Simulation summary

- ordered In₀.₃₇₅Ga₀.₆₂₅Te₀.₃₇₅Se₀.₆₂₅ in P3m1, neutral indium-on-gallium antisite (In_Ga) (site 2 of 5), 48-atom cell, μ_i = μ_i(pure element): PBE+D3(BJ) E_form 0.06 eV
- InGaAs2 in P3m1, (11-20) surface, 6.2 Å film: r2SCAN E_vac − E_CBM 4.28 eV
- MgCdS2O8 in Amm2: PBEsol mean atomic volume 11.8 Å³ per atom
- Nb2As3P, (010) film, about 8 Å thick (on the ordered crystal's own axes), with Bi for the outermost As: rev-vdW-DF2 density of electronic states g(E) within roughly 0.2 eV on either side of the Fermi level 0.510 states/eV per atom
- WMoO6 in P4mm, neutral Mo-on-W antisite, 32-atom cell, from the pure elements: PBEsol E_form 0.82 eV
- SbVO₄ in I4̄m2: r2SCAN (remark: not the ground state) mean atomic volume 12.2 Å³ per atom
- (010) BaSeS surface in Cc, 7.4 Å thick film: PBE+D3 (remark: doubtful: it includes the strain energy of another functional's geometry) surface energy 0.66 J m⁻²
- TiSiO₄ (titanium orthosilicate) in I4₁md, vanadium replacing titanium, 25% V-doped: PBE a-axis lattice constant 6.212 Å, unit-cell parameter c 5.758 Å, ⟨d⟩ from the doped site to its 6 NNs 1.936 Å, volumetric strain based on volume per atom -0.969 %
- orthorhombic bismuth triselenide: LAK calculated minimum direct band gap 1.476 eV; vs experimental value: Bi2Se3 (tetradymite, R-3m): band gap = 0.27 eV (298 K)
- Ta₃CaSr₂O₉ in P4/mmm, neutral oxygen vacancy (V_O) (site 1 of 4), periodic cell with 30 atoms: PBEsol mean outward NN displacement Δr around the defect -0.164 Å, maximum change in position of a host atom 0.164 Å
- ordered HfNCl₀.₅Br₀.₅ in R3m, sheet, 1-layer slab: r2SCAN+rVV10 (remark: doubtful) E_vac − E_CBM 4.16 eV
- (001) ZrHf₂C₃ surface in Immm, 19.5 Å thick film: PBE work function 3.53 eV
- (010) monoclinic caustic soda surface, 10.1 Å thick film: AM05 calculated E_g 3.06 eV
- Al₃Ag₃TaTi in Pmm2: PBEsol a-axis lattice constant 4.520 Å, b lattice parameter 4.529 Å, unit-cell parameter c 6.325 Å
- Ti4AlN3 in P63/mmc, Ge substituting for Al, 25% Ge: LDA (remark: doubtful) total magnetization of the cell 0.008 Bohr magnetons, largest atomic spin magnetic moment 0.001 Bohr magnetons
- ordered Sc₀.₇₅In₀.₂₅N in Pm3̄m: PET-OMAD-S (machine-learned potential) elastic Debye temperature θ_D 727.0 K
- ordered NbMo₀.₅W₀.₅S₂Se₂ in Pm: SCAN (remark: doubtful: it includes the strain energy of another functional's geometry) formation enthalpy -0.87 eV atom⁻¹
- BP in I-4m2, Ge substituting for B, under +1.5% of biaxial strain in the (001) plane, 1 in 16: PBEsol (remark: doubtful: it includes the strain energy of another functional's geometry) substitution energy E_sub 2.52 eV
- NiCuSe₂ in P3m1: PBEsol density of electronic states g(E) within roughly 0.4 eV on either side of the Fermi level 0.540 states/eV per atom
- ordered TiW₀.₅Mo₀.₅Si₂ in Pmm2: r2SCAN density of electronic states g(E) within roughly 0.4 eV on either side of the Fermi level 0.403 states/eV per atom
- (112̄0) ordered Ga₀.₅Al₀.₅Sb surface in R3m, 6.6 Å thick film: PBE+D3(BJ) surface energy 0.73 J m⁻²
- ZrAg in R-3m, Hf substituting for Zr, 1 in 16: r2SCAN substitution energy E_sub 0.15 eV
- manganese aluminium boride MAB phase in Cmmm, nickel replacing manganese (Ni_Mn), 1-in-10 replacement: PBE density of electronic states g(E) within roughly 0.4 eV on either side of the Fermi level 0.564 states/eV per atom, electron spin polarization in an energy window around E_F 7.64 %, total magnetization of the cell 1.535 Bohr magnetons, largest atomic spin magnetic moment 0.458 Bohr magnetons
- NbZrSr₂O₆ in Fm3̄m: vdW-DF density of electronic states g(E) within roughly 0.4 eV on either side of the Fermi level 0.210 states/eV per atom